Computed values

Formula, Space group, System, Functional, Result
BaCu2TeSe, Pnma, hydrogen in an interstitial position, "the study of a defect (r²SCAN, against HSE06's band edges)", "energy of formation of the defect with the Fermi energy at the gap centre, in the growth limit that favours it 1.69 eV"
Rb2ThTi2O7, I4/mmm, -, DFT-r2SCAN, magnetic moment 0.00 Bohr magnetons per atom